Simulation summary

Compound & Symmetry & System & Theory & Remark & ΔE_sub [eV] \\
\hline
Si4C & I41/amd & As_Si (next to 2 C), substitution level 1/40 & rMS-RPBEl & doubtful: it includes the strain energy of another functional's geometry & 0.77 \\
A15 AlNb3 & Pm-3n & Au_Al, substitution level 1/8 & TM & doubtful: it includes the strain energy of another functional's geometry & 0.08 \\
BiAgMg & P4/nmm & Se_Bi, substitution level 1/8 & GGA-PBEsol & - & -0.50 \\
Pb2Ni3S2 & R-3m & Ga_Ni, substitution level 1/12 & HSE & doubtful: it includes the strain energy of another functional's geometry & 1.54 \\
TiRhP & P31m & Se substituting for P (next to 6 Rh and 3 Ti), 1 in 9 & LDA & doubtful: it includes the strain energy of another functional's geometry & 1.48 \\
wurtzite-stannite CdCu2SiSe4 & - & Hg_Cd, substitution level 1/4 & GGA-PBEsol & - & 0.69 \\
C54 Al2Ru & - & Na_Al, substitution level 1/32 & GGA-PBEsol & - & 3.85 \\
Ca6Zn5Ga & C2/m & Cd substituting for Zn (site 2 of 3), 1 in 15 & r²SCAN & - & -0.25 \\
InAl4P3Sb2 & R3m & Ga substituting for In, 1 in 4 & PET-OMAD-S (machine-learned potential) & - & -0.25 \\
Sr2Fe3O3S2 & Pbam & Bi substituting for S, 1 in 8 & GGA-PBEsol & - & 3.02 \\
Pt2NiGa & P4/mmm & Al substituting for Ga, 1 in 8 & optB86b-vdW & doubtful: it includes the strain energy of another functional's geometry & -1.00 \\
SiO2 & P6322 & H substituting for O (site 1 of 2), 1 in 24 & SevenNet-l3i5 (machine-learned potential) & - & 5.48 \\
Mn2NbZr & Fm-3m & W_Nb, substitution level 1/8 & PET-OMat-S (machine-learned potential) & - & 0.10 \\
TiV5Sb2 & P-4m2 & In substituting for Sb, 1 in 8 & r²SCAN & - & 1.55 \\
Zr2Hf2S5Te3 & - & Cl_S (site 3 of 5) in a sheet, substitution level 1/15 & MACE-MPA-0 (machine-learned potential) & - & -0.70 \\
Mn3CrMo2 & R-3m & W_Mo, substitution level 1/8 & r2SCAN+rVV10 & doubtful: the cells may be in different spin or electronic states, so their differences needn't come from the stated change & -2.02 \\
Mg2Si2PAs3 & C2 & Ge substituting for P, 1 in 4 & GGA-PBEsol & - & 1.72 \\
HfPt4S2Se8 & - & Br substituting for Se (site 6 of 8) in a sheet, 1 in 16 & r²SCAN & doubtful: the cells may differ in a second way, such as a distortion that only some of them made, so their differences needn't come from the stated change & 0.59 \\
NiMo3 & Pm-3n & Co_Ni, substitution level 1/8 & optPBE-vdW & doubtful: it includes the strain energy of another functional's geometry & 0.15 \\
Fe3IrSi4 & R3 & Ge substituting for Si (next to 6 Fe, 1 Ir and 6 Si), 1 in 16 & r²SCAN & doubtful: the cells may differ in a second way, such as a distortion that only some of them made, so their differences needn't come from the stated change & 0.84 \\
Fe11Co2Pt2Ni & Pmm2 & Ga substituting for Fe (site 5 of 7), 1 in 22 & GGA-PBEsol & - & -0.86 \\
GaIrV6 & Pm-3 & Li_Ga, substitution level 1/4 & rMS-RPBEl & doubtful: it includes the strain energy of another functional's geometry & 2.65 \\
Co5Hf2B4 & Fmmm & Mn_Co (site 1 of 3), substitution level 1/15 & PET-OMat-S (machine-learned potential) & - & 0.42 \\
Ag2In & P-6m2 & Sn substituting for In (site 1 of 3), 1 in 16 & GGA-PBEsol & - & 0.24 \\